First-principles data

HSE06 on r2SCAN+rVV10 geometries predicts that layered hexagonal (held flat) AlN with Mg on 8.33% of the cation sites and O on 8.33% of the anion sites (stress-free, one quasi-random Al44Mg4N44O4 cell) (remark: this method missed its lab check) has a calculated band gap (counting any defect levels) of 4.51 eV.
optB88-vdW//r2SCAN+rVV10 gives the reaction HfCp(OMe)3 → Hf(C5H5)(OMe)2* + OMe* (HfCp(OMe)3 = (cyclopentadienyl)trimethoxohafnium) on native cobalt oxide, modelled as wurtzite CoO(0001) with 5.7 bridging OH/nm² (1.40 nm² cell) (remark: not checked against measurements; other bonds change too; this method nearly closes the oxide's gap) a reaction energy (from the separated reactants to the adsorbed products, with the surface annealed) of -2.11 eV.
PBEsol on rescaled r2SCAN geometries predicts that argon in an interstitial position in CuAl$_{2}$ (space group I4/mcm, No. 140) (under 1 bar of Ar, if no compound forms) (remark: not checked against measurements; the small cell strains the interstitial, raising its energy) has a log10 of the solubility in Ar atoms per host atom (100 °C) of -87.1, a log10 of the solubility in Ar atoms per host atom (400 °C) of -51.4 and a log10 of the solubility in Ar atoms per host atom (800 °C) of -34.7.
r2SCAN+rVV10 gives a 3-atom Ti cluster on bare NiSi(010), in the setting Pnma, whose b is the shortest axis (lowest form found, including any reaction with the surface) (remark: may include a change of the surface itself; it reacts with the surface, and a lower structure may well be missing; the thin slab distorts; the surface is metastable, as it has a lower form) a shortest Ti-Ti distance within the cluster of 2.76 Å, a shortest distance to a surface Ni atom of 2.44 Å, a net Bader charge on the cluster of 3.87 e, a net Hirshfeld spin moment on the cluster of 1.4 μB and an adhesion energy against the free cluster frozen in this shape (positive if bound) of 15.27 eV.
DD-PBE0 on HSE06 geometries gives the vacancy-silicon pair ($\mathrm{V_{Al}}$–$\mathrm{Si_{Al}}$) in α-Al$_{2}$O$_{3}$ (space group R$\bar{3}$c, No. 167) (charge +1, spin 3/2, about C3 symmetry, nucleus: O with 3 Al at 1.87 to 1.94 Å, with the most spin, mean of 3 alike) (remark: the ground state is unsure) an isotropic ¹⁷O hyperfine coupling a of -17.9 MHz, an axial ¹⁷O hyperfine coupling b (A∥ = a + 2b) of -42.2 MHz, a quadrupole coupling eQVzz/h of ¹⁷O of -13.8 MHz and a net spin on the atom (in its Voronoi cell) of 0.818 electrons.
RPBE on rescaled rev-vdW-DF2 geometries gives a single B-for-Ti substitution 1.8 Å under the terminating Si plane of C54 TiSi$_{2}$(111) (axes a < b < c, B relaxes off the site) (remark: the same calculation in rev-vdW-DF2 missed its lab check on pure metals; the clean surface is partly reconstructed; a host atom moved far off its site; metastable, as the impurity lies lower away from the site; reference state: metastable, as the impurity lies lower away from the site) a segregation energy (from the like site 4.7 Å deep, negative if this site is favored) of -0.75 eV.
harmonic transition-state theory on rev-vdW-DF2 predicts that the reaction CO* → C* + O* on Si-terminated PtSi(011) (axes b < a < c) (remark: this method missed its lab check on barriers; the surface itself rearranges; a much lower path may exist) has a log10 of the forward rate constant in s⁻¹ (200 °C) of -11.6, a log10 of the forward rate constant in s⁻¹ (300 °C) of -7.5, a log10 of the forward rate constant in s⁻¹ (400 °C) of -4.7, a log10 of the backward rate constant in s⁻¹ (300 °C, per site at unit coverages) of 1.3 and a log10 of the reaction probability per collision from the gas (300 °C) of -17.8.
harmonic transition-state theory on RPBE//rev-vdW-DF2 predicts that the splitting of adsorbed SiClN(C(CH$_{3}$)(NCH$_{3}$))(CH$_{3}$) into surface-bound SiCl and N,N'-dimethylacetamidinate fragments on the CoSi$_{2}$(111) face terminated by silicon (Me-amd: N,N'-dimethylacetamidinate) has a log10 of the forward rate constant in s⁻¹ (200 °C) of -0.7, a log10 of the forward rate constant in s⁻¹ (300 °C) of 1.7, a log10 of the forward rate constant in s⁻¹ (400 °C) of 3.3 and a log10 of the backward rate constant in s⁻¹ (300 °C, per site at unit coverages) of 1.5.
r²SCAN predicts that BaPb$_{3}$ (space group R$\bar{3}$m, No. 166) (r2SCAN structure) has a product ρλ of resistivity and mean free path (constant mean free path, along a) of 34.1 ×10⁻¹⁶ Ω m², a product ρλ of resistivity and mean free path (constant mean free path, along c) of 12.4 ×10⁻¹⁶ Ω m² and a product ρλ of resistivity and mean free path (constant mean free path, from the conductivity's mean over directions) of 21.6 ×10⁻¹⁶ Ω m².
r2SCAN+rVV10 gives the SrIrO$_{3}$(001)/wz-AlN(0001)/SrIrO$_{3}$(001) heterostructure in short circuit with IrO$_{2}$ electrode termination at both interfaces (8 cation planes thick, cubic perovskite SrIrO3 strained to fit the film, single domain) (remark: this method missed its lab check; an electrode reconstructed; an interface reacted; includes any change in the interface's bonding) a change in the electron barrier on polarization switching (pointing away from the electrode minus toward it) of 0.49 eV, a change in the electron barrier on polarization switching (pointing away from the electrode minus toward it, scaled to a thick film) of 0.50 eV and an effective screening length of 0.016 Å.
PBEsol + non-self-consistent spin-orbit coupling on rescaled r2SCAN geometries gives an isolated 1.15 nm thick (111) slab of Ta (space group Im$\bar{3}$m, No. 229) (12 atomic layers, 300 K, current along [10-1]) (remark: not checked against measurements; functionals differ widely on its moments) a ballistic conductance per width of 8.14 G₀/nm, a ballistic conductance per cross-sectional area of 0.555 ×10¹⁵ S/m², a ratio to the bulk's ballistic conductance per area of 0.307 and a ratio to the bulk's conductivity (at the same constant relaxation time) of 0.0946.
HSE06 gives SnTa$_{3}$S$_{6}$ (space group P6$_{3}$/mcm, No. 193) (r2SCAN structure) a product ρλ of resistivity and mean free path (constant mean free path, along a) of 26.0 ×10⁻¹⁶ Ω m², a product ρλ of resistivity and mean free path (constant mean free path, along c) of 517 ×10⁻¹⁶ Ω m² and a product ρλ of resistivity and mean free path (constant mean free path, from the conductivity's mean over directions) of 38.0 ×10⁻¹⁶ Ω m².
harmonic transition-state theory on RPBE//rev-vdW-DF2 predicts that the decomposition of surface-bound CH$_{3}$CO to surface-bound CH$_{3}$C and oxygen adatom on W(110) has a log10 of the forward rate constant in s⁻¹ (200 °C) of 11.9, a log10 of the forward rate constant in s⁻¹ (300 °C) of 12.2, a log10 of the forward rate constant in s⁻¹ (400 °C) of 12.3 and a log10 of the backward rate constant in s⁻¹ (300 °C, per site at unit coverages) of -4.8.
RPBE gives Mg solute atom at the Σ3 (111) symmetric tilt grain boundary about [1$\bar{1}$0] in fcc Cu (one solute atom per 0.66 nm²) (remark: the same calculation in r2SCAN missed its lab check) a segregation energy from a substitutional site in bulk Cu (negative if bound) (most stable site) of 0.00 eV.
HSE06 gives zirconium on the silicon site in beta-Si$_{3}$N$_{4}$ (in its lowest form at each charge) (remark: the supercell may bias an open shell's anisotropy; not checked against measurements) a lowest principal value of the elastic dipole (positive if it expands the crystal) (charge -1, Fermi level at the valence band top) of 13.9 eV, a middle principal value of the elastic dipole (positive if it expands the crystal) (charge -1, Fermi level at the valence band top) of 25.8 eV and a highest principal value of the elastic dipole (positive if it expands the crystal) (charge -1, Fermi level at the valence band top) of 29.4 eV.
r2SCAN + T-matrix and Boltzmann transport predicts that phosphorus on the germanium site in rutile GeO$_{2}$ (charge +1, no free-carrier scattering, 1e20 defects/cm³, averaged over directions) (remark: this method missed its lab check on dopants that give free carriers; the defect's scattering is probably a little low) has a reduction of the lattice thermal conductivity at 300 K of 12 % and an added thermal resistivity at 300 K of 2.6 m K/kW.
r2SCAN+SOC + Boltzmann transport with a constant mean free path predicts that SrPd$_{2}$As$_{2}$ (space group I4/mmm, No. 139) (r2SCAN structure) (remark: the same calculation in r2SCAN missed its lab check; a component's sign depends on the scattering that is assumed) has an ordinary weak-field Hall coefficient at 295 K (negative if electron-like) (field along a) of -0.064 ×10⁻¹⁰ m³/C, an ordinary weak-field Hall coefficient at 295 K (negative if electron-like) (field along c) of -0.845 ×10⁻¹⁰ m³/C and an ordinary weak-field Hall coefficient at 295 K (negative if electron-like) (averaged over directions) of -0.324 ×10⁻¹⁰ m³/C.
harmonic transition-state theory on rev-vdW-DF2 predicts that dissociation of adsorbed MoCl$_{3}$ into MoCl$_{2}$* and Cl* on Si-terminated t-MoSi$_{2}$(112) (tetragonal) (remark: this method missed its lab check on barriers) has a log10 of the forward rate constant in s⁻¹ (200 °C) of 10.1, a log10 of the forward rate constant in s⁻¹ (300 °C) of 10.5, a log10 of the forward rate constant in s⁻¹ (400 °C) of 10.8 and a log10 of the backward rate constant in s⁻¹ (300 °C, per site at unit coverages) of 6.5.
r²SCAN predicts that an In atom (bonded to 6 O; to 5 O without the defect; 2.51 Å from the defect) at interstitial H (charge -1; as a hydroxyl; nearest metals Ga at 2.4 Å, In at 2.5 Å, In at 2.7 Å, In at 2.9 Å and In at 3.1 Å) in amorphous InGaZnO$_{4}$ (remark: such values missed their lab check, which had only other elements; a learned potential made the glass; metals trap two of the electrons, and in HSE06 such forms are almost never as stable as charge +1; includes a lasting rearrangement of the glass) has a quadrupole coupling C_Q of ¹¹⁵In of 257 MHz and a field-gradient asymmetry η of 0.57.
r2SCAN-D4//ωB97X-D3(BJ) gives the gas-phase dissociative ionization e⁻ + NEtMe → NEt + CH3⁺ + 2 e⁻ (parent molecule: ethylmethylaminyl radical) (remark: not checked against measurements) a thermochemical threshold energy at 0 K of 13.08 eV.
ωB97M-V//ωB97X-D3(BJ) gives the unimolecular decomposition SiOCl(OH)⁻ → OH + SiOCl⁻ in vacuum (remark: not checked against measurements) a dissociation energy at 0 K of 3.17 eV.
r²SCAN predicts that Cl_O in amorphous In-Ga-Zn-O (In:Ga:Zn = 2:1:2) (at an O site originally bonded to Zn at 1.88 Å, Ga at 2.07 Å, In at 2.16 Å, In at 2.34 Å) (remark: a learned potential made the glass; not checked against measurements; one site in one model) has a reaction energy of filling the O vacancy (negative if favourable) (from ½Cl2, charge 0 when empty and +1 when filled, Fermi level at the conduction band minimum) of -2.18 eV and a reaction energy of filling the O vacancy (negative if favourable) (from ½Cl2, charge +2 when empty and +1 when filled, Fermi level at the conduction band minimum) of -1.31 eV.
HSE06 gives Zr$_{2}$Al$_{3}$ (space group Fdd2, No. 43) (r2SCAN structure, axes c < a < b) a ballistic conductance per area (across the (001) plane) of 0.473 ×10¹⁵ S/m², a ballistic conductance per area (across the (100) plane) of 0.351 ×10¹⁵ S/m², a ballistic conductance per area (across the (010) plane) of 0.299 ×10¹⁵ S/m², a ballistic conductance per area (across the (110) plane) of 0.330 ×10¹⁵ S/m², a ballistic conductance per area (across the (101) plane) of 0.434 ×10¹⁵ S/m² and a ballistic conductance per area (across the (011) plane) of 0.450 ×10¹⁵ S/m².
RPBE//rev-vdW-DF2 gives F atom transfer from adsorbed SiFCH3 to the Si-terminated NbSi2(10-12) surface, leaving SiCH3* (remark: not checked against measurements) a reaction energy (each species adsorbed separately) of -0.28 eV.
r2SCAN-D4//ωB97X-D3(BJ) gives the gas-phase dissociative ionization e⁻ + AlCl2(OEt) → AlCl2⁺ + OEt + 2 e⁻ (remark: not checked against measurements; a structure keeps a stray imaginary mode) a thermochemical threshold energy at 0 K of 12.48 eV.
ωB97M-V//PBE0-D3(BJ) in PySCF gives the gas-phase reaction [MoF4]2 → 2 MoF4 (remark: not checked against measurements; a ground state's spin is unsure) a dissociation enthalpy at 298 K of 99.7 kJ/mol.
r²SCAN predicts that bulk ZnO (P63mc) in which fluorine occupies 2.78% of the oxygen positions (impurity density 1.2×10²¹ cm⁻³) (periodic array of neutral dopants, at the undoped r2SCAN lattice) (remark: the same calculation in HSE06 missed its lab check) has a change from spin-orbit coupling in the optical effective mass (undoped host with as many electrons in rigid bands) of 0.0 %.
harmonic transition-state theory on rev-vdW-DF2 predicts that cyclo[CCCCHCH]* → CCHCHCC* on Al-terminated RuAl(100) (remark: this method missed its lab check on barriers) has a log10 of the forward rate constant in s⁻¹ (200 °C) of -2.3, a log10 of the forward rate constant in s⁻¹ (300 °C) of 0.4, a log10 of the forward rate constant in s⁻¹ (400 °C) of 2.4 and a log10 of the backward rate constant in s⁻¹ (300 °C) of 4.7.
harmonic transition-state theory on RPBE//rev-vdW-DF2 gives CoCl* → Co* + Cl* on the Al,Co-terminated (110) face of CoAl (remark: may include the slab's own magnetism; the program warned about an electronic state) a log10 of the backward rate constant in s⁻¹ (300 °C, per site at unit coverages) of 8.5.
transition-state theory on r2SCAN-D4//PBE0-D3(BJ) predicts that the gas-phase reaction Ir(C5Me5)(chd) + H2 → IrH(chd) + C5Me5H (chd: 1,3-cyclohexadiene) (remark: not checked against measurements; the saddle lies below the separated products; oxidative addition wasn't searched) has a log10 of the rate per molecule in s⁻¹ under 100 Pa of the co-reactant (200 °C) of -15.9, a log10 of the rate per molecule in s⁻¹ under 100 Pa of the co-reactant (300 °C) of -11.2 and a log10 of the rate per molecule in s⁻¹ under 100 Pa of the co-reactant (400 °C) of -8.0.
HSE06 predicts that N on C's site next to a vacancy of C in 4H-SiC (space group P63mc) (in its lowest form at each charge) (remark: not checked against measurements) has a relaxation volume (charge +1, Fermi level at the valence band top) of -5.0 Å³, a relaxation volume (charge +1, Fermi level at the conduction band bottom) of -4.6 Å³, a slope of the formation energy with tensile biaxial strain in the (001) plane (charge +1, Fermi level at the valence band top) of 121 meV/%, a slope of the formation energy with tensile strain under uniaxial stress along [100] (charge +1, Fermi level at the valence band top, minimum over orientations) of -12 meV/% and a slope of the formation energy with tensile strain under uniaxial stress along [100] (charge +1, Fermi level at the valence band top, maximum over orientations) of 146 meV/%.
HSE06 (partly with r2SCAN force constants) + T-matrix and Boltzmann transport gives antimony on the beryllium site in alpha-BeO (charge +1, no free-carrier scattering, 1e20 defects/cm³) (remark: the same calculation in r2SCAN missed its lab check on dopants that give free carriers; the defect's scattering is probably a little low) a lattice thermal conductivity at 300 K (perpendicular to c) of 112 W/(m K) and a lattice thermal conductivity at 300 K (along c) of 121 W/(m K).